Task: estimate the ωB97M-V/SMD//B3LYP-D4 result for the transition state in the aqueous cleavage of the Ga-N bond of GaCl2(H2O)-NH2 (a cluster model of GaN) by acid hydrolysis with H3O⁺ (3 further explicit waters, etchant at 1 mol/L, hydrolysis; at this point: Ga-N breaks and H transfer).
Answer: Wiberg bond index (WBI) for the Ga-N bond to the departing group 0.13, q_IAO(central Ga) 1.06 e and partial charge on the leaving nitrogen from intrinsic atomic orbital analysis -0.83 e

Q: What does ωB97M-V/SMD//B3LYP-D4 give for the reaction intermediate for cleavage of the Ga–N bond in Ga(OH)2(H2O)-NH2 (GaN cluster model) by H3PO4 in aqueous solution (3 further explicit waters, etchant at 1 mol/L, a path on which the metal first binds the new group; at this point: with the bond whole and a new group other than water on the metal)?
A: The Wiberg bond index (WBI) for the Ga-N bond to the departing group is 0.49, the q_IAO(central Ga) is 1.39 e and the partial charge on the leaving nitrogen from intrinsic atomic orbital analysis is -0.79 e.